When B2AsP (space group P-4m2, No. 115) (periodic 1/1 multilayer) is calculated with HSE, the median energy of the optical transitions is 6.990 eV and the hole mass (harmonic mean over directions) is 0.254 m_e.
We ran HSE on alpha-PbO2-type SnO2 and found that its median energy of the optical transitions is 10.87 eV.
We ran HSE on ordered CdS0.5Se0.25Te0.25 (space group I-4, No. 82) and found that its median energy of the optical transitions is 6.118 eV.
We ran GGA-PBEsol on Mg3ZnS4 (space group P-43m) and found that its median energy of the optical transitions is 6.599 eV.
When AuCuRb2C4 (space group P4/mmm, No. 123) (periodic 1/1 multilayer) is calculated with TASK, the median energy of the optical transitions is 5.821 eV.
When SrMgPF (space group P4/nmm) is calculated with HSE, the median energy of the optical transitions is 5.661 eV.
We ran GGA-PBEsol on Sr2MgZnP2F2 (space group P-4m2) (1 + 1 superlattice) and found that its median energy of the optical transitions is 4.466 eV.
When Rb6TeSe5 (space group P31m, No. 157) is calculated with N12-SX, the median energy of the optical transitions is 7.034 eV.
When CuKC2 (space group P4_2/mmc, No. 131) is calculated with mBJ, the median energy of the optical transitions is 4.920 eV.
We ran r²SCAN on Mg2BaSb2 (space group I4/mmm, No. 139) and found that its median energy of the optical transitions is 3.525 eV.
When ordered GeSe0.25S0.25Te0.5 (space group Pm, No. 6) (periodic 2/2 multilayer) is calculated with r²SCAN+rVV10, the median energy of the optical transitions is 2.675 eV.
When ZnMg2As2 (space group P3m1, No. 156) is calculated with r²SCAN, the median energy of the optical transitions is 4.047 eV.